Calculated properties

r²SCAN+rVV10 run on a-Si3N4 with 4.3 NH2/nm² and 4.3 NH/nm², reaction Ru(dmbd)(CO)3 → Ru(dmbd)(CO)2* + CO (Ru(dmbd)(CO)3 = tricarbonyl(2,3-dimethylbutadiene)ruthenium) at a full inhibitor layer of butanal (bound by butanal → C4H8O*; 0.9 per nm²), 1.16 nm² cell (remark: not checked against measurements; from a constrained structure, not a true saddle; its edge-sharing tetrahedra may be unusually reactive; one patch of a glass that a learned potential made; the constraint may raise the top; the slab has a lower form; the true top may be higher) finished: apparent activation energy relative to the separated reactants = 1.19 eV, activation barrier from the adsorbed state = 1.98 eV, TS energy on the inhibited surface relative to that on the uninhibited surface, each at its best site = 0.19 eV
hybrid DFT (HSE06) run on Mo-substitutional Co in freestanding ML 2H-MoSe2 (remark: a hybrid suits the metal reservoir poorly; a lower bound, as the guest's own compounds aren't counted; not checked against measurements) finished: formation enthalpy of the neutral defect, ΔHf(q = 0), Mo-rich, Co chemical potential set by hcp Co = 3.80 eV, formation enthalpy of the neutral defect, ΔHf(q = 0), Se-rich, Co chemical potential set by hcp Co = 1.49 eV
r²SCAN-D4//ωB97X-D3(BJ) run on gaseous IrClBr2, name: dibromochloroiridium (remark: not checked against measurements; a ground state's spin is unsure) finished: ionization energy (adiabatic) = 8.96 eV, EA_adiab = 3.08 eV, vertical detachment energy of the anion = 3.22 eV
scalar-relativistic r²SCAN run on free pair of neutral titanium atoms, lowest electronic state found, spin-unrestricted finished: ⟨S²⟩ at 1.1 Å = 1.00, ⟨S²⟩ at 1.2 Å = 1.00, ⟨S²⟩ at 1.3 Å = 1.00, ⟨S²⟩ at 1.4 Å = 1.00, ⟨S²⟩ at 1.5 Å = 1.00, ⟨S²⟩ at 1.6 Å = 2.01
transition-state theory on ωB97M(2)//PBE0-D3(BJ) run on gas-phase reaction Al(OiPr)3 + NH3 → Al(NH2)(OiPr)2 + iPrOH (remark: not checked against measurements; the saddle lies below the separated products; the reactants first form a complex; the barrier from the reactants' complex may be much higher) finished: base-10 logarithm of the per-molecule reaction rate in s⁻¹ at 200 °C and p(co-reactant) = 100 Pa = 4.9, base-10 logarithm of the per-molecule reaction rate in s⁻¹ at 300 °C and p(co-reactant) = 100 Pa = 4.8, base-10 logarithm of the per-molecule reaction rate in s⁻¹ at 400 °C and p(co-reactant) = 100 Pa = 4.5
PBE0-D3(BJ) run on gaseous BMe2(NHiPr) finished: B-C bond length (central atom to ligand) = 1.583 Å, B-N bond length (central atom to ligand) = 1.399 Å, IAO charge on the central B = 0.34 e, q_Bader(B), central atom = 2.06 e
r²SCAN+rVV10//rev-vdW-DF2 run on CH2NC* dissociation to CH2* + CN* on CoSi2(111)-Si (remark: the same calculation in rev-vdW-DF2 missed its lab check) finished: barrier height from the adsorbed reactant to the transition state = 1.06 eV
DFT (r2SCAN) run on Mg-doped tetragonal (P42/nmc) ZrO2 with Mg on 6.25% of cation sites and compensating vacancies on 3.12% of O sites, clamped to the polar phase's (001) plane at 0% biaxial strain, in its own lowest orientation, one quasi-random Zr30Mg2O62 cell (remark: not checked against measurements; the tetragonal cell is distorted, and is tetragonal only on average) finished: computed band gap (counting any defect levels) = 4.45 eV
r²SCAN+rVV10 run on Lu,Nb co-doped antipolar orthorhombic Pbca HfO2 with 12.5% Lu and 12.5% Nb on the cation sites, stress-free, one quasi-random Hf24Lu4Nb4O64 cell finished: average Bader charge of Lu = 2.22 e, average Bader charge of Hf = 2.73 e, average Bader charge of Nb = 2.88 e, average Bader charge of O = -1.34 e
rev-vdW-DF2 run on the reaction CH2CN* + O* → CHCN* + OH* on W(110) (remark: not checked against measurements) finished: ΔEr (each adsorbed species calculated separately) = 1.02 eV
LAK + Landauer transport run on N at the Σ13 (431)[-111] symmetric tilt grain boundary in bcc Mo, interstitial, 0.99 solute atoms per nm² (remark: the same calculation in r2SCAN missed its lab check on pure metals' clean boundaries; may not be converged) finished: segregation-induced change in GB specific resistance = 0.008 fΩ m², specific resistance = 0.871 fΩ m², mean electron reflection probability = 49.8 %, Landauer–Büttiker conductance per unit area = 0.5720 ×10¹⁵ S/m²
PBE0-D3(BJ)//ωB97X-D3(BJ) run on Cl⁻ + Al(NH2)⁺ ion-pair channel of gas-phase AlCl(NH2) under electron impact (remark: not checked against measurements) finished: 0 K thermochemical threshold energy = 8.24 eV